At the HSE06 on r²SCAN geometries level, an added Y atom in hydrogenated amorphous silicon carbide with 42% H (SiC:H) (most stable site in each amorphous cell, cell-averaged) (remark: not checked against measurements; the glass is a bond-switching model; charge or spin leaves the guest in some cells) shows an ε(+/0) − Ev of 2.23 eV.
According to HSE06, Li substituting for Ga in GaAl3P4 (space group #215) (ordered alloy) (remark: not converged with the cell's size) has an ε(0/-) − Ev of 0.47 eV, an Ec − ε(0/-) of 1.84 eV, an ε(-/2-) − Ev of 0.81 eV and an Ec − ε(-/2-) of 1.49 eV.
According to r²SCAN with HSE06 band edges, Nb on Al's site in luzonite Ga3AlAs4 (space group P-43m) (an ordered alloy) (remark: less sure for a partly filled d or f shell) has an ε(+/0) − Ev of 0.42 eV and an Ec − ε(+/0) of 1.25 eV.
At the HSE06 level, interstitial O in a-InGaZnO4 at a reduced density of 5.53 g/cm³ (site whose relaxed q = 0 state is a peroxy group, bonds in Å: first O to Ga 1.94 and In 2.19, second O to Ga 2.02 and In 2.14) (remark: a learned potential made the glass; not checked against measurements, and a related check on crystals missed; one site in one model) shows an ε(0/2-) − Ev of 1.28 eV.
According to r2SCAN, the Au–O complex (Au(Si)–O(i)) in diamond cubic Si (global-minimum configuration found for each charge state) has an ε(+/0) − Ev of 0.14 eV, a pressure coefficient of the energy separation from the VBM up to the (+1/0) level of 0 meV/GPa and a rate of change with pressure of EC − ET for the (+1/0) level of -18 meV/GPa.
At the HSE06 on r²SCAN geometries level, Ga interstitial in a-La2O3 (most stable site in each amorphous cell, cell-averaged) (remark: not checked against measurements; a learned potential made the glass; charge or spin leaves the guest in some cells; this method may prefer other sites; a charge between them is left out, as it didn't stay on the guest) shows an ε(3+/+) − Ev of 3.40 eV.
At the DD-r²SCAN level, interstitial Mo in zinc-blende GaAs (space group F-43m) (net spin 2 μB at charge +2 and 1 μB at charge +1) shows an ε(2+/+) − Ev of 0.37 eV and an Ec − ε(2+/+) of 0.97 eV.
According to r2SCAN, the B–C complex (B(Si)–C(N)) in sinoite (Si2N2O) (global-minimum configuration found for each charge state) (remark: the pair may not be bound; its two charges lie on unlike sites or axes; not checked against measurements) has an ε(-/2-) − Ev of 3.45 eV, a pressure coefficient of the energy separation from the VBM up to the (-1/-2) level of 26 meV/GPa and a rate of change with pressure of EC − ET for the (-1/-2) level of 41 meV/GPa.